Relaxed structures from a DFT study of atomic H adsorbed on Si-terminated CoSi2(111) precovered with 5.4 CH3 per nm²

They can include metastable forms and reference structures, such as a clean host or a free molecule. Learned potentials proposed many of the starting structures, and made any amorphous part.

A slab (C6Co36H19Si72), relaxed in rev-vdW-DF2 with the first 54 atoms held:
133
Lattice="11.3475 0 0 -5.6737 9.8272 0 0 0 25" pbc="T T F"
Si 0 2.184 6
Si 3.783 2.184 6
Si 7.565 2.184 6
Si -1.891 5.46 6
Si 1.891 5.46 6
Si 5.674 5.46 6
Si -3.782 8.735 6
Si 0 8.735 6
Si 3.783 8.735 6
Co 1.891 1.092 6.772
Co 5.674 1.092 6.772
Co 9.456 1.092 6.772
Co 0 4.368 6.772
Co 3.783 4.368 6.772
Co 7.565 4.368 6.772
Co -1.891 7.643 6.772
Co 1.891 7.643 6.772
Co 5.674 7.643 6.772
Si 0 0 7.544
Si 3.783 0 7.544
Si 7.565 0 7.544
Si -1.891 3.276 7.544
Si 1.891 3.276 7.544
Si 5.674 3.276 7.544
Si -3.783 6.552 7.544
Si 0 6.552 7.544
Si 3.783 6.552 7.544
Si 1.891 1.092 9.088
Si 5.674 1.092 9.088
Si 9.456 1.092 9.088
Si 0 4.368 9.088
Si 3.783 4.368 9.088
Si 7.565 4.368 9.088
Si -1.891 7.643 9.088
Si 1.891 7.643 9.088
Si 5.674 7.643 9.088
Co 0 0 9.861
Co 3.783 0 9.861
Co 7.565 0 9.861
Co -1.891 3.276 9.861
Co 1.891 3.276 9.861
Co 5.674 3.276 9.861
Co -3.783 6.552 9.861
Co 0 6.552 9.861
Co 3.783 6.552 9.861
Si 0 2.184 10.633
Si 3.783 2.184 10.633
Si 7.565 2.184 10.633
Si -1.891 5.46 10.633
Si 1.891 5.46 10.633
Si 5.674 5.46 10.633
Si -3.782 8.735 10.633
Si 0 8.735 10.633
Si 3.783 8.735 10.633
Si 1.884 3.253 12.143
Si 5.67 3.26 12.136
Si 9.449 3.253 12.137
Si -0.007 6.529 12.138
Si 3.783 6.533 12.136
Si 7.564 6.533 12.15
Si -1.899 9.807 12.138
Si 1.893 9.812 12.134
Si 5.666 9.806 12.136
Co -0.025 2.155 13.02
Co 3.765 2.161 13.012
Co 7.545 2.164 13.025
Co -1.901 5.431 13.026
Co 1.876 5.434 13.011
Co 5.66 5.437 13.015
Co -3.799 8.718 13.023
Co -0.019 8.709 12.997
Co 3.77 8.707 13.026
Si 1.885 1.083 13.546
Si 5.671 1.067 13.526
Si 9.441 1.072 13.542
Si 0.001 4.347 13.549
Si 3.784 4.356 13.54
Si -1.89 7.632 13.549
Si 1.88 7.635 13.525
Si 7.56 4.353 13.555
Si 5.67 7.628 13.558
Si 0.703 2.572 15.27
Si 4.534 2.562 15.262
Si 8.289 2.585 15.312
Si -1.146 5.84 15.279
Si 6.363 5.84 15.279
Si 2.609 5.891 15.261
Si 0.707 9.125 15.296
Si 4.506 9.136 15.315
Si -3.068 9.163 15.276
Co 2.634 1.518 15.642
Co 6.418 1.492 15.59
Co 10.191 1.499 15.599
Co 0.754 4.77 15.649
Co 4.492 4.758 15.64
Co 8.302 4.784 15.649
Co -1.176 8.039 15.644
Co 2.626 8.059 15.588
Co 6.416 8.045 15.655
Si 2.618 3.676 16.454
Si -3.062 6.95 16.45
Si 0.725 0.415 16.635
Si 4.529 0.412 16.626
Si 8.299 0.406 16.599
Si -1.156 3.671 16.635
Si 6.406 3.669 16.63
Si 0.747 6.966 16.627
Si 4.503 6.962 16.632
H 8.286 0.39 18.111
C 0.697 0.394 18.531
C 4.509 0.387 18.523
C -1.189 3.646 18.531
C 6.375 3.646 18.526
C 4.469 6.936 18.528
C 0.719 6.957 18.523
H 11.035 0.148 18.893
H 5.514 0.164 18.91
H 0.979 1.383 18.923
H 4.188 1.364 18.914
H 7.08 2.894 18.912
H 9.453 2.881 18.89
H -0.188 3.41 18.922
H 5.365 3.402 18.887
H -1.5 4.625 18.923
H 6.659 4.633 18.921
H 1.421 6.204 18.911
H 3.765 6.169 18.885
H -0.291 6.719 18.888
H 5.47 6.704 18.922
H 1.008 7.945 18.913
H 4.152 7.914 18.919
H -1.86 9.443 18.887
H -4.271 9.472 18.917

A slab (C6Co36H19Si72), relaxed in rev-vdW-DF2 with the first 54 atoms held:
133
Lattice="11.3475 0 0 -5.6737 9.8272 0 0 0 25" pbc="T T F"
Si 0 2.184 6
Si 3.783 2.184 6
Si 7.565 2.184 6
Si -1.891 5.46 6
Si 1.891 5.46 6
Si 5.674 5.46 6
Si -3.782 8.735 6
Si 0 8.735 6
Si 3.783 8.735 6
Co 1.891 1.092 6.772
Co 5.674 1.092 6.772
Co 9.456 1.092 6.772
Co 0 4.368 6.772
Co 3.783 4.368 6.772
Co 7.565 4.368 6.772
Co -1.891 7.643 6.772
Co 1.891 7.643 6.772
Co 5.674 7.643 6.772
Si 0 0 7.544
Si 3.783 0 7.544
Si 7.565 0 7.544
Si -1.891 3.276 7.544
Si 1.891 3.276 7.544
Si 5.674 3.276 7.544
Si -3.783 6.552 7.544
Si 0 6.552 7.544
Si 3.783 6.552 7.544
Si 1.891 1.092 9.088
Si 5.674 1.092 9.088
Si 9.456 1.092 9.088
Si 0 4.368 9.088
Si 3.783 4.368 9.088
Si 7.565 4.368 9.088
Si -1.891 7.643 9.088
Si 1.891 7.643 9.088
Si 5.674 7.643 9.088
Co 0 0 9.861
Co 3.783 0 9.861
Co 7.565 0 9.861
Co -1.891 3.276 9.861
Co 1.891 3.276 9.861
Co 5.674 3.276 9.861
Co -3.783 6.552 9.861
Co 0 6.552 9.861
Co 3.783 6.552 9.861
Si 0 2.184 10.633
Si 3.783 2.184 10.633
Si 7.565 2.184 10.633
Si -1.891 5.46 10.633
Si 1.891 5.46 10.633
Si 5.674 5.46 10.633
Si -3.782 8.735 10.633
Si 0 8.735 10.633
Si 3.783 8.735 10.633
Si 1.884 3.253 12.137
Si 5.679 3.264 12.139
Si 9.451 3.254 12.141
Si -0.01 6.528 12.132
Si 3.781 6.534 12.132
Si 7.553 6.528 12.139
Si -1.899 9.807 12.146
Si 1.892 9.811 12.136
Si 5.666 9.802 12.148
Co -0.01 2.153 13.021
Co 3.77 2.163 12.999
Co 7.556 2.158 13.022
Co -1.917 5.435 13.019
Co 1.866 5.43 13.003
Co 5.654 5.441 13.031
Co -3.799 8.709 13.019
Co -0.018 8.708 13.011
Co 3.763 8.709 13.028
Si 5.674 1.083 13.532
Si -0.015 4.354 13.53
Si 3.773 4.357 13.526
Si -1.892 7.617 13.542
Si 1.884 7.616 13.516
Si 1.898 1.083 13.563
Si 9.451 1.082 13.566
Si 7.557 4.35 13.559
Si 5.668 7.625 13.56
Si -3.055 9.1 15.237
Si 0.752 9.122 15.25
Si 0.712 2.612 15.277
Si 4.483 2.61 15.266
Si 8.273 2.58 15.33
Si -1.172 5.852 15.307
Si 2.618 5.859 15.287
Si 6.399 5.858 15.328
Si 4.488 9.125 15.276
Co 6.381 1.486 15.625
Co 0.744 4.785 15.583
Co 4.516 4.785 15.594
Co 8.3 4.775 15.626
Co 2.631 8.045 15.577
Co -1.137 8.06 15.634
Co 2.617 1.48 15.694
Co 10.196 1.494 15.669
Co 6.41 8.058 15.658
Si 4.513 0.392 16.448
Si 0.713 0.393 16.468
Si 8.289 0.391 16.629
Si -1.147 3.697 16.635
Si 2.623 3.704 16.628
Si 6.396 3.686 16.629
Si -3.04 6.953 16.638
Si 0.752 6.953 16.591
Si 4.501 6.959 16.634
H 0.746 6.931 18.102
C 8.176 0.34 18.519
C 6.315 3.583 18.525
C -1.073 3.681 18.53
C 2.584 3.664 18.522
C -3.008 7.014 18.532
C 4.445 7.025 18.528
H 5.747 2.689 18.825
H 1.684 9.494 18.822
H 7.973 1.341 18.923
H -0.331 2.944 18.867
H 1.839 2.931 18.863
H 3.564 3.364 18.918
H 5.822 4.468 18.948
H -0.785 4.673 18.91
H 2.319 4.652 18.927
H -2.036 6.657 18.903
H 3.443 6.756 18.895
H 4.679 8.046 18.862
H -3.152 8.053 18.866
H 9.304 3.407 18.965
H 7.322 3.512 18.958
H 5.181 6.346 18.98
H 7.546 6.388 18.964
H 3.443 9.8 18.954

A slab (C6Co36H19Si72), relaxed in rev-vdW-DF2 with the first 54 atoms held:
133
Lattice="11.3475 0 0 -5.6737 9.8272 0 0 0 25" pbc="T T F"
Si 0 2.184 6
Si 3.783 2.184 6
Si 7.565 2.184 6
Si -1.891 5.46 6
Si 1.891 5.46 6
Si 5.674 5.46 6
Si -3.782 8.735 6
Si 0 8.735 6
Si 3.783 8.735 6
Co 1.891 1.092 6.772
Co 5.674 1.092 6.772
Co 9.456 1.092 6.772
Co 0 4.368 6.772
Co 3.783 4.368 6.772
Co 7.565 4.368 6.772
Co -1.891 7.643 6.772
Co 1.891 7.643 6.772
Co 5.674 7.643 6.772
Si 0 0 7.544
Si 3.783 0 7.544
Si 7.565 0 7.544
Si -1.891 3.276 7.544
Si 1.891 3.276 7.544
Si 5.674 3.276 7.544
Si -3.783 6.552 7.544
Si 0 6.552 7.544
Si 3.783 6.552 7.544
Si 1.891 1.092 9.088
Si 5.674 1.092 9.088
Si 9.456 1.092 9.088
Si 0 4.368 9.088
Si 3.783 4.368 9.088
Si 7.565 4.368 9.088
Si -1.891 7.643 9.088
Si 1.891 7.643 9.088
Si 5.674 7.643 9.088
Co 0 0 9.861
Co 3.783 0 9.861
Co 7.565 0 9.861
Co -1.891 3.276 9.861
Co 1.891 3.276 9.861
Co 5.674 3.276 9.861
Co -3.783 6.552 9.861
Co 0 6.552 9.861
Co 3.783 6.552 9.861
Si 0 2.184 10.633
Si 3.783 2.184 10.633
Si 7.565 2.184 10.633
Si -1.891 5.46 10.633
Si 1.891 5.46 10.633
Si 5.674 5.46 10.633
Si -3.782 8.735 10.633
Si 0 8.735 10.633
Si 3.783 8.735 10.633
Si 1.884 3.254 12.142
Si 5.673 3.26 12.136
Si 9.448 3.251 12.139
Si -0.008 6.529 12.137
Si 3.783 6.534 12.136
Si -1.899 9.806 12.136
Si 1.894 9.812 12.134
Si 5.662 9.806 12.137
Si 7.562 6.531 12.15
Co -0.024 2.155 13.019
Co 3.766 2.16 13.01
Co 7.547 2.163 13.032
Co -1.902 5.43 13.025
Co 1.875 5.434 13.01
Co 5.66 5.437 13.016
Co -3.801 8.718 13.018
Co -0.021 8.708 12.995
Co 3.767 8.709 13.029
Si 1.885 1.083 13.54
Si 5.672 1.065 13.521
Si 0.001 4.347 13.549
Si 3.783 4.356 13.533
Si -1.892 7.631 13.544
Si 1.879 7.635 13.525
Si 9.445 1.073 13.554
Si 7.562 4.352 13.562
Si 5.669 7.629 13.56
Si 0.705 2.571 15.268
Si 4.541 2.568 15.253
Si 8.296 2.581 15.324
Si -1.15 5.841 15.277
Si 6.364 5.841 15.278
Si 2.607 5.891 15.26
Si 0.708 9.124 15.292
Si 4.501 9.135 15.326
Si -3.075 9.164 15.268
Co 2.642 1.522 15.63
Co 6.423 1.491 15.584
Co 10.197 1.495 15.618
Co 0.754 4.77 15.648
Co 4.49 4.76 15.631
Co -1.183 8.042 15.636
Co 2.621 8.057 15.593
Co 8.3 4.783 15.66
Co 6.413 8.045 15.657
Si 2.621 3.677 16.449
Si -3.064 6.953 16.453
Si 0.74 0.414 16.636
Si 4.531 0.413 16.594
Si 8.295 0.405 16.636
Si -1.151 3.672 16.64
Si 6.402 3.669 16.628
Si 0.735 6.966 16.622
Si 4.5 6.96 16.631
H 4.525 0.397 18.103
C 0.87 0.372 18.526
C 8.254 0.377 18.534
C -1.164 3.658 18.541
C 6.304 3.65 18.519
C 4.469 6.91 18.529
C 0.601 6.961 18.512
H 5.494 2.978 18.846
H -0.236 6.316 18.814
H -3.827 9.772 18.802
H 9.272 0.309 18.943
H 7.779 1.287 18.926
H 0.8 1.388 18.943
H 9.607 2.801 18.916
H -0.134 3.579 18.921
H -1.616 4.581 18.931
H 6.098 4.66 18.898
H 3.845 6.072 18.876
H 5.489 6.775 18.919
H 4.061 7.845 18.937
H 0.394 7.976 18.884
H 2.003 9.34 18.892
H 7.251 3.307 18.958
H 1.522 6.582 18.98
H 5.757 9.573 18.971

A slab (C6Co36H19Si72), relaxed in rev-vdW-DF2 with the first 54 atoms held:
133
Lattice="11.3475 0 0 -5.6737 9.8272 0 0 0 25" pbc="T T F"
Si 0 2.184 6
Si 3.783 2.184 6
Si 7.565 2.184 6
Si -1.891 5.46 6
Si 1.891 5.46 6
Si 5.674 5.46 6
Si -3.782 8.735 6
Si 0 8.735 6
Si 3.783 8.735 6
Co 1.891 1.092 6.772
Co 5.674 1.092 6.772
Co 9.456 1.092 6.772
Co 0 4.368 6.772
Co 3.783 4.368 6.772
Co 7.565 4.368 6.772
Co -1.891 7.643 6.772
Co 1.891 7.643 6.772
Co 5.674 7.643 6.772
Si 0 0 7.544
Si 3.783 0 7.544
Si 7.565 0 7.544
Si -1.891 3.276 7.544
Si 1.891 3.276 7.544
Si 5.674 3.276 7.544
Si -3.783 6.552 7.544
Si 0 6.552 7.544
Si 3.783 6.552 7.544
Si 1.891 1.092 9.088
Si 5.674 1.092 9.088
Si 9.456 1.092 9.088
Si 0 4.368 9.088
Si 3.783 4.368 9.088
Si 7.565 4.368 9.088
Si -1.891 7.643 9.088
Si 1.891 7.643 9.088
Si 5.674 7.643 9.088
Co 0 0 9.861
Co 3.783 0 9.861
Co 7.565 0 9.861
Co -1.891 3.276 9.861
Co 1.891 3.276 9.861
Co 5.674 3.276 9.861
Co -3.783 6.552 9.861
Co 0 6.552 9.861
Co 3.783 6.552 9.861
Si 0 2.184 10.633
Si 3.783 2.184 10.633
Si 7.565 2.184 10.633
Si -1.891 5.46 10.633
Si 1.891 5.46 10.633
Si 5.674 5.46 10.633
Si -3.782 8.735 10.633
Si 0 8.735 10.633
Si 3.783 8.735 10.633
Si 1.88 3.26 12.136
Si 5.674 3.26 12.148
Si 0.029 6.553 12.123
Si -1.893 9.809 12.138
Si 5.647 9.795 12.146
Si 7.555 0.004 12.155
Si 9.424 3.247 12.155
Si 3.799 6.52 12.164
Si 7.544 6.509 12.155
Co -1.881 5.445 12.868
Co -0.05 2.148 12.991
Co 3.744 2.156 13.023
Co 1.878 5.429 13.006
Co -3.82 8.688 12.979
Co -0.02 8.716 13.023
Co 3.758 8.707 13.038
Co 7.529 2.204 13.096
Co 5.695 5.404 13.088
Si 1.861 1.064 13.499
Si -0.022 4.357 13.502
Si -1.903 7.611 13.499
Si 5.651 1.075 13.554
Si 9.42 1.079 13.577
Si 3.77 4.344 13.563
Si 1.872 7.623 13.561
Si 5.663 7.617 13.596
Si 7.673 4.405 13.717
Si 0.659 2.528 15.234
Si -1.381 5.746 15.151
Si -3.166 9.125 15.225
Si 4.423 2.533 15.332
Si 2.479 5.787 15.28
Si 6.313 5.756 15.326
Si 0.603 9.062 15.334
Si 4.423 9.112 15.308
Si 8.16 2.553 15.385
Co 2.546 1.466 15.587
Co 0.577 4.726 15.639
Co -1.295 7.951 15.634
Co 6.307 1.428 15.653
Co 10.116 1.483 15.68
Co 4.408 4.726 15.693
Co 2.543 7.995 15.687
Co 6.338 7.973 15.742
Co 8.174 4.714 16.116
Si -1.215 3.614 16.511
Si -3.127 6.944 16.526
Si 4.393 6.891 16.485
Si 4.4 0.337 16.617
Si 8.202 0.347 16.645
Si 0.668 0.377 16.616
Si 2.497 3.627 16.623
Si 0.594 6.887 16.613
Si 6.228 3.561 16.754
H 8.132 5.506 17.516
C 4.306 0.218 18.514
C 0.636 0.304 18.511
C 8.266 0.33 18.541
C 2.374 3.68 18.517
C 0.532 6.855 18.508
C 6.078 3.518 18.644
H 1.332 3.525 18.833
H -0.313 6.227 18.837
H -1.855 9.103 18.805
H 5.483 9.487 18.842
H 3.727 1.053 18.932
H 0.497 1.307 18.941
H 8.518 1.332 18.921
H 2.707 4.664 18.879
H 1.461 6.442 18.924
H 0.39 7.868 18.909
H 3.357 9.446 18.885
H -4.1 9.702 18.888
H 7.302 0.022 18.969
H 5.309 0.241 18.96
H 3.004 2.914 18.988
H 5.23 2.903 18.976
H 5.937 4.545 19.015
H 7.002 3.11 19.08
